Calculated properties

| Formula | System | Theory | Remark | Result |
|---|---|---|---|---|
| outward S diffusion at Nb(110) | 1.6 sulfur atoms per square nanometer, reaching the best surface site from the best buried site no deeper than 2.15 Å | BEEF-vdW on rescaled rev-vdW-DF2 geometries | not checked against measurements; a host atom moved far off its site | overall barrier (without zero-point energy) 0.23 eV |
| LiF(100) | ligand transfer F* + Zn(C2H5)2 → C2H5* + ZnF(C2H5), which hands C2H5 to a top Li atom (originally bonded to 5 F), 1.18 nm² cell | HSE06-D3(BJ)//r2SCAN+rVV10 | r2SCAN+rVV10 missed its lab check on barriers; a higher saddle may lie on the way; no saddle was found | overall barrier (largest rise from any state to a later one, desorption included) 3.13 eV |